Calculated properties

Q: What does DFT-r2SCAN give for V3Hf2Ta3C8 (P2/m) (remark: without LO-TO splitting)?
A: The highest phonon wavenumber at q = 0 (without LO–TO splitting) is 730 1/cm.